First-principles data

compound & space group & case & method & result \\
\hline
Rb4CrSe3 & Cc & - & r2SCAN & energy of formation -1.09 eV per atom \\
orthorhombic perovskite ScCrO$_3$ & - & - & r²SCAN+U & largest altermagnetic splitting 0.14 eV; mean altermagnetic splitting 0.022 eV; lead of the best altermagnetic order over the best other 1.7 meV per magnetic atom \\
Lu3GaO6 & R3 & - & HSE06 & net moment 0.00 μB per atom \\
Sc$_3$MnSi$_6$ & Cmcm & - & PBE & net moment 0.00 μB per atom \\
C$_2$H$_4$O$_2$Se$_2$ & P2$_1$ & - & r²SCAN+D4 & net moment 0.00 μB per atom \\
AgF$_3$ & P6$_3$22 & ISPIN = 1 & r2SCAN & energy of formation -1.13 eV per atom \\
Sc$_2$RhAuSb$_2$ & I-42d & - & PBE & density 7.96 g/cm³; energy above competing phases -111 meV/atom; cohesive energy 4.65 eV/atom \\
TlMgBrCl$_2$ & P4/mbm & - & r²SCAN+rVV10 & energy of formation -1.69 eV per atom \\
CaCdS2 & R-3m & - & HSE06 & calculated band gap 3.45 eV \\
AgRhF$_6$ & P-1 & - & r²SCAN+rVV10 & volume 12.9 Å³ per atom \\
Ca$_2$NI & P6$_3$/mmc & - & r²SCAN+rVV10 & density 4.09 g/cm³; energy above competing phases -108 meV/atom; cohesive energy 4.10 eV/atom \\
CaFeF$_6$ & P2$_1$ & - & r²SCAN+U & volume 12.8 Å³ per atom \\